{"formula": "Fe2B3", "sg": "P21/m", "xc": "DFT-r2SCAN", "energy of formation [eV/atom]": -0.15}
{"formula": "O6SnV2", "sg": "P-31m", "xc": "DFT-r2SCAN", "volume [Å³/atom]": 10.4}
{"formula": "HgMnTe", "sg": "P4/nmm", "xc": "DFT-HSE06", "energy of formation [eV/atom]": -0.46}
{"formula": "MnO4Sn", "sg": "I41md", "xc": "r2SCAN+U", "net moment [μB/atom]": 0.00}
{"formula": "N5ScSi3", "sg": "Pbca", "xc": "DFT-r2SCAN", "energy of formation [eV/atom]": -1.43}
{"formula": "CoMnO4Ti", "sg": "Imma", "xc": "r2SCAN+U", "bulk modulus [GPa]": 162}
{"formula": "AsCdSn2", "sg": "P-3m1", "xc": "r2SCAN+rVV10", "density [g/cm³]": 5.81, "energy above competing phases [meV/atom]": 20, "cohesive energy [eV/atom]": 2.90, "states at Fermi level [per eV per atom]": 0.05}
{"formula": "Zn2Ti3O8", "sg": "Cmce", "xc": "DFT-r2SCAN", "calculated band gap [eV]": 2.83}
{"formula": "N2ThTi6", "sg": "P21212", "xc": "DFT-r2SCAN", "volume [Å³/atom]": 15.6}
{"formula": "cubic boron arsenide", "xc": "derived from diffusion Monte Carlo on cohesion (with LDA's fixed nodes) and from the RPA on formation and cohesion (on r2SCAN's orbitals)", "shortfall of the RPA's cohesive energy [eV per atom]": 0.30}
{"formula": "HfLaMnO5", "sg": "C2", "xc": "r2SCAN+U", "density [g/cm³]": 7.62, "energy above competing phases [meV/atom]": 143}
{"formula": "YCuSe2", "sg": "P3m1", "xc": "DFT-HSE06", "calculated least direct gap [eV]": 2.53, "calculated band gap with spin-orbit coupling [eV]": 1.85}
{"formula": "AlInN4Zn3", "sg": "Pbca", "xc": "DFT-r2SCAN", "net moment [μB/atom]": 0.00}
{"formula": "BaFe2O6Ti", "sg": "Cm", "xc": "r2SCAN+U", "remark": "the magnetic order is undecided", "net moment [μB/atom]": 0.20}
{"formula": "BaZnGe3", "sg": "Pnma", "xc": "DFT-r2SCAN", "volume [Å³/atom]": 23.6}
{"formula": "CuMn2Ni(112) surface", "sg": "I4/mmm", "xc": "DFT-r2SCAN", "work function [eV]": 4.62}
{"formula": "Mg3NTe2", "sg": "C2/m", "xc": "r2SCAN+rVV10", "density [g/cm³]": 3.99, "cohesive energy [eV/atom]": 3.22}
{"formula": "Cs3PrN2", "sg": "P-421m", "xc": "DFT-r2SCAN", "remark": "4f moments left out; the magnetic order is undecided", "net moment [μB/atom]": 0.09}
{"formula": "Ti2RuO5", "sg": "C2/c", "xc": "r2SCAN+U", "volume [Å³/atom]": 10.6}
{"formula": "TiFeGe", "sg": "P-62m", "xc": "DFT-r2SCAN", "net moment [μB/atom]": 0.00}
{"formula": "silver niobate", "sg": "I41", "xc": "DFT-r2SCAN", "shear modulus [GPa]": 21, "Young's modulus [GPa]": 53}
{"formula": "AuAlWO6", "sg": "P1", "xc": "DFT-r2SCAN", "volume [Å³/atom]": 12.1}
{"formula": "Ge3NiPr(111) surface", "sg": "Cmmm", "case": "NM calculation", "xc": "DFT-r2SCAN", "work function [eV]": 3.72}
{"formula": "Co2Sb4Zn3", "sg": "C2/m", "xc": "r2SCAN+rVV10", "energy of formation [eV/atom]": 0.00}
{"formula": "FeGeSi(101) surface", "sg": "Cmce", "case": "NM calculation", "xc": "DFT-r2SCAN", "surface energy [J/m2]": 1.52}
{"formula": "AsMn2O5", "sg": "C2/c", "xc": "r2SCAN+U", "shear modulus [GPa]": 53, "Young's modulus [GPa]": 137}
{"formula": "O18Pb5SnTi6", "sg": "Pmm2", "xc": "DFT-HSE06", "calculated band gap [eV]": 2.46}
{"formula": "BO4W", "sg": "Cmm2", "xc": "r2SCAN+U", "largest atomic moment [μB]": 0.37, "magnetisation [T]": 0.00, "lead of parallel spins over the best other order [meV per magnetic atom]": -25}
{"formula": "Ge3Sb16Se30", "sg": "P3m1", "xc": "r2SCAN+rVV10", "density [g/cm³]": 4.47, "energy above competing phases [meV/atom]": 95, "cohesive energy [eV/atom]": 3.01}
{"formula": "Li2PdH2", "sg": "I4/mmm", "xc": "DFT-r2SCAN", "volume [Å³/atom]": 9.8}
{"formula": "AgBSe3Zn", "sg": "Cc", "xc": "r2SCAN+rVV10", "calculated least direct gap [eV]": 2.02}
{"formula": "Tl2RaGeTe4", "sg": "P21/c", "case": "(011) surface", "xc": "DFT-r2SCAN", "surface energy [J/m2]": 0.20}